Calculations on RuPdAs (#216) with PET-OMat-S (machine-learned potential) (remark: without LO-TO splitting) yield a top optical phonon of 239 cm-1.

Calculations on Ho2CN2O2 (P-3m1) (at 20 GPa) with DFT-PBEsol yield a change in volume of -11.42 %.

Calculations on Ti6TeS (#38) (Amm2 configuration, 67% heteroatomic pairs) with DFT-r2SCAN yield a density of 5.528 g/cm³, a mean distance to the nearest neighbour of 2.572 Å, a lattice constant a of 8.043 Å, a lattice constant b of 10.36 Å and a lattice constant c of 9.666 Å.

Calculations on WC-type RuB (at 6 GPa) with DFT-r2SCAN yield a change in volume of -1.776 %.

With rVV10, we obtain for ReMo3S7Se (#156) a net moment of 0.05 μB/atom.

Calculations on WCo2 (#227) (ferromagnetically ordered) with DFT-r2SCAN (remark: doubtful: it includes the strain energy of another functional's geometry) yield an energy of formation of 0.12 eV/atom.

Calculations on BiSbSe3 (C2/m) with SG4 yield a lowest optical phonon at the zone centre (negative if imaginary) of -74.03 cm⁻¹.

With DFT-r2SCAN, we obtain for Pb2AlBiO6 (#225) an energy of formation of -1.60 eV/atom.

With DFT-PBEsol, we obtain for CuInSi2O6 (R3) an energy of formation of -2.06 eV/atom.

Calculations on M'-LuTaO4 (P2/c) (-2% biaxial strain in the (100) plane) with DFT-r2SCAN yield a hole mass (harmonic mean over directions) of 1.835 m_e, an energy relative to the unstrained cell of 9.786 meV/atom and a mean in-plane stress, positive in tension of -6.035 GPa.

Calculations on Cu2GeSSe2 (#36) (+1.12% shear deformation between [100] and [010]) with DFT-r2SCAN yield an energy relative to the unstrained cell of 0.251 meV/atom and a shear stress of 0.353 GPa.

With HLE17, we obtain for a nanosheet of Al2TeSe (remark: doubtful) an ionization energy of 7.03 eV.

With DFT-r2SCAN, we obtain for SrS3 (Aea2) (+1.2% biaxial strain in the (001) plane) a calculated band gap of 1.36 eV.

Calculations on UOsB4 (#65) with DFT-PBEsol yield a lattice constant a of 7.284 Å, a lattice constant b of 9.358 Å, a lattice constant c of 3.499 Å, a density of 13.13 g/cm³ and a mean distance to the nearest neighbour of 1.963 Å.

With DFT-r2SCAN, we obtain for MgAgCd2Te4 (#40) (using the MgAgZn2Te4 cell parameters) a mean distance to the nearest neighbour of 2.689 Å and a mean distance from the Cd site to its 4 nearest neighbours of 2.736 Å.

Experiment gives CoNi (Fm-3m) an ordered moment of 1.8 μB (for Co, neutron diffraction). With DFT-PBEsol, we obtain for CoNi (C2/m) a density of states within about 0.2 eV of the Fermi level of 1.045 states/eV per atom, a mean Fermi velocity of 2.802 10⁵ m/s, a spin polarisation near the Fermi level of -70.84 %, a largest spin moment on one atom of 1.699 μB and an energy relative to the P4/nmm structure of 6.99 meV/atom.

With PET-OMAD-S+D3(BJ) (machine-learned potential), we obtain for C2H4N2Se2 (#14) (at 0.5 GPa) a volume of 11.6 Å³/atom.

With MACE-MPA-0 (machine-learned potential), we obtain for NbCo4Al3 (#139) (ε_biax = +1% in the (001) plane) an energy relative to the unstrained cell of 1.260 meV/atom and a mean in-plane stress, positive in tension of 1.701 GPa.

With DFT-PBEsol, we obtain for TaAu3 (#59) a bulk modulus of 206 GPa.

With DFT-r2SCAN, we obtain for Mo4CuPt2Ni (#38) a density of states within about 0.2 eV of the Fermi level of 0.966 states/eV per atom.

With DFT (LDA), we obtain for SnHgSe2 (#122) a hole mass (harmonic mean over directions) of 0.848 m_e.

With DFT-HSE06, we obtain for Hf3Zr2VN6 (#156) (ε_biax = -1% in the (0001) plane) a volume of 11.0 Å³/atom.

With vdW-DF-cx, we obtain for MgCN2 (#166) (-3% strain along the [0001] axis, no transverse cell relaxation) a calculated smallest direct gap of 4.759 eV.

Calculations on Mn4NiGa5 (#123) (using the Mn4NiAl5 cell parameters) with PBEsol+DMFT yield a largest lasting moment of a d shell in the paramagnet of 2.757 μB and a largest instantaneous moment of a d shell of 3.115 μB.